{"formula": "CrRu3", "sg": "Pmmn", "xc": "DFT-PBEsol", "Debye temperature from elastic constants [K]": 560.8}
{"formula": "MnPd2PtNi4", "sg": "P4/mmm", "xc": "SevenNet-0 (machine-learned potential)", "VRH shear modulus G [GPa]": 61.68, "Hill-averaged Young's modulus [GPa]": 165.9, "single-crystal elastic constant C11 [GPa]": 219.9, "single-crystal elastic constant C12 [GPa]": 150.2, "single-crystal elastic constant C13 [GPa]": 159.8, "single-crystal elastic constant C33 [GPa]": 222.9}
{"formula": "Ca2Zn2S3Se", "sg": "P3m1", "xc": "DFT (LDA)", "ΔHf [eV atom⁻¹]": -1.3}
{"formula": "ordered Cs0.4Na0.6Br", "sg": "C2/m", "xc": "SCAN", "electron effective mass m* [m_e]": 0.37}
{"formula": "Sn3As2Se3Te3", "sg": "C2/m", "xc": "DFT-PBEsol", "atomic volume [Å3/atom]": 27}
{"formula": "C14H10N4O4", "sg": "P-1", "xc": "HSE06+D3", "theoretical minimum direct band gap [eV]": 4.282}
{"formula": "Zr3MnAl3Si2", "sg": "P-62m", "xc": "DFT-PBEsol", "atomic volume [Å3/atom]": 16}
{"formula": "Rh3Cu7", "sg": "Cm", "xc": "SevenNet-l3i5 (machine-learned potential)", "atomic volume [Å3/atom]": 13}